Simulation summary

Within LAK, Ir (iridium) (remark: not checked against measurements) is found to have an A_FS (sum of spin-up and spin-down) of 80.7 Å⁻², an average Fermi velocity of 8.96 ×10⁵ m/s and a density of states at the Fermi level of 0.837 states/(eV atom).
YAu2Si2 (space group I4/mmm) was studied in HSE (remark: not checked against measurements), where its A_FS (sum of spin-up and spin-down) equals 17.0 Å⁻², its average Fermi velocity equals 9.76 ×10⁵ m/s and its density of states at the Fermi level equals 0.219 states/(eV atom).
LuIr3B2 (space group P6/mmm) was studied in TASK (remark: not checked against measurements; the lattice has imaginary phonons at 295 K in one or more functionals), where its A_FS (sum of spin-up and spin-down) equals 20.2 Å⁻², its average Fermi velocity equals 6.67 ×10⁵ m/s and its density of states at the Fermi level equals 0.278 states/(eV atom).
Within GGA-PBEsol, Al2NiSc (space group Cmcm) (remark: not checked against measurements) is found to have an A_FS (sum of spin-up and spin-down) of 19.4 Å⁻², an average Fermi velocity of 4.93 ×10⁵ m/s and a density of states at the Fermi level of 0.441 states/(eV atom).
CuAuSn (space group I4/mmm) was studied in r²SCAN (remark: not checked against measurements), where its A_FS (sum of spin-up and spin-down) equals 28.1 Å⁻², its average Fermi velocity equals 11.9 ×10⁵ m/s and its density of states at the Fermi level equals 0.284 states/(eV atom).
Within GGA-PBEsol, CaNi2Si2 (space group I4/mmm) (remark: not checked against measurements) is found to have an A_FS (sum of spin-up and spin-down) of 32.7 Å⁻², an average Fermi velocity of 5.61 ×10⁵ m/s and a density of states at the Fermi level of 0.564 states/(eV atom).
Within GGA-PBEsol, CuAu-type MgIn (remark: not checked against measurements) is found to have an A_FS (sum of spin-up and spin-down) of 39.6 Å⁻², an average Fermi velocity of 14.7 ×10⁵ m/s and a density of states at the Fermi level of 0.389 states/(eV atom).
Cu3Au-type TaIr3 was studied in GGA-PBEsol (remark: not checked against measurements), where its A_FS (sum of spin-up and spin-down) equals 23.7 Å⁻², its average Fermi velocity equals 7.71 ×10⁵ m/s and its density of states at the Fermi level equals 0.311 states/(eV atom).
Within r²SCAN + spin-orbit coupling, AlB2-type tantalum diboride (remark: not checked against measurements) is found to have an A_FS (sum of spin-up and spin-down) of 51.4 Å⁻², an average Fermi velocity of 10.0 ×10⁵ m/s and a density of states at the Fermi level of 0.309 states/(eV atom).
B2 ScAl was studied in LAK (remark: not checked against measurements), where its A_FS (sum of spin-up and spin-down) equals 15.2 Å⁻², its average Fermi velocity equals 5.64 ×10⁵ m/s and its density of states at the Fermi level equals 0.331 states/(eV atom).
Within r²SCAN, B19 MoIr (remark: not checked against measurements) is found to have an A_FS (sum of spin-up and spin-down) of 44.7 Å⁻², an average Fermi velocity of 6.81 ×10⁵ m/s and a density of states at the Fermi level of 0.649 states/(eV atom).
Within RPBE, rock-salt tin monophosphide (space group Fm-3m) (remark: not checked against measurements) is found to have an A_FS (sum of spin-up and spin-down) of 32.7 Å⁻², an average Fermi velocity of 13.6 ×10⁵ m/s and a density of states at the Fermi level of 0.335 states/(eV atom).
Within LAK, Zr4Al3 (space group P6/mmm) (remark: not checked against measurements) is found to have an A_FS (sum of spin-up and spin-down) of 16.6 Å⁻², an average Fermi velocity of 5.68 ×10⁵ m/s and a density of states at the Fermi level of 0.402 states/(eV atom).
LaCu2 (space group P6/mmm) was studied in r²SCAN + spin-orbit coupling (remark: not checked against measurements), where its A_FS (sum of spin-up and spin-down) equals 26.9 Å⁻², its average Fermi velocity equals 6.35 ×10⁵ m/s and its density of states at the Fermi level equals 0.570 states/(eV atom).
Within r²SCAN, L21 Rh2CuSn (remark: not checked against measurements) is found to have an A_FS (sum of spin-up and spin-down) of 22.7 Å⁻², an average Fermi velocity of 7.15 ×10⁵ m/s and a density of states at the Fermi level of 0.400 states/(eV atom).
CaPt2Ge2 (space group P4/nmm) was studied in r²SCAN (remark: not checked against measurements; the lattice has imaginary phonons at 295 K in one or more functionals), where its A_FS (sum of spin-up and spin-down) equals 22.6 Å⁻², its average Fermi velocity equals 6.58 ×10⁵ m/s and its density of states at the Fermi level equals 0.413 states/(eV atom).
Within r²SCAN, Ni5Al3 (space group Cmmm) (in the setting with a < b) (remark: not checked against measurements) is found to have an A_FS (sum of spin-up and spin-down) of 24.3 Å⁻², an average Fermi velocity of 4.28 ×10⁵ m/s and a density of states at the Fermi level of 0.472 states/(eV atom).
MgAu2Ga (space group P6_3/mmc) was studied in GGA-PBEsol (remark: not checked against measurements), where its A_FS (sum of spin-up and spin-down) equals 22.2 Å⁻², its average Fermi velocity equals 11.7 ×10⁵ m/s and its density of states at the Fermi level equals 0.224 states/(eV atom).
Within r²SCAN, Pt2Mo-type VNi2 (remark: not checked against measurements) is found to have an A_FS (sum of spin-up and spin-down) of 44.8 Å⁻², an average Fermi velocity of 4.12 ×10⁵ m/s and a density of states at the Fermi level of 0.820 states/(eV atom).
Within TASK, NbRh3 (space group P6_3/mmc) (remark: not checked against measurements) is found to have an A_FS (sum of spin-up and spin-down) of 34.3 Å⁻², an average Fermi velocity of 5.68 ×10⁵ m/s and a density of states at the Fermi level of 0.590 states/(eV atom).
Within r²SCAN, Ru2Al3 (space group I4/mmm) (remark: not checked against measurements) is found to have an A_FS (sum of spin-up and spin-down) of 18.0 Å⁻², an average Fermi velocity of 6.71 ×10⁵ m/s and a density of states at the Fermi level of 0.233 states/(eV atom).
Within r²SCAN, Ca2MgPt2 (space group Immm) (remark: not checked against measurements) is found to have an A_FS (sum of spin-up and spin-down) of 20.8 Å⁻², an average Fermi velocity of 7.59 ×10⁵ m/s and a density of states at the Fermi level of 0.411 states/(eV atom).
Within TASK, B32 LiZn (remark: not checked against measurements) is found to have an A_FS (sum of spin-up and spin-down) of 35.9 Å⁻², an average Fermi velocity of 12.0 ×10⁵ m/s and a density of states at the Fermi level of 0.274 states/(eV atom).
TaPd2 (space group Immm) was studied in GGA-PBEsol (remark: not checked against measurements), where its A_FS (sum of spin-up and spin-down) equals 33.4 Å⁻², its average Fermi velocity equals 5.90 ×10⁵ m/s and its density of states at the Fermi level equals 0.591 states/(eV atom).